InGaZnO4 with an amorphous structure, 24 Ga atoms, defect-free, quenched sample 1 | r2SCAN with semicore states (remark: such values missed their lab check; a learned potential made the glass) | mean size of the quadrupole coupling C_Q of ⁷¹Ga (over all) 17.1 MHz | mean size of the quadrupole coupling C_Q of ⁷¹Ga (over the 19 bonded to 4 O) 16.3 MHz | mean size of the quadrupole coupling C_Q of ⁷¹Ga (over the 5 bonded to 5 O) 20.5 MHz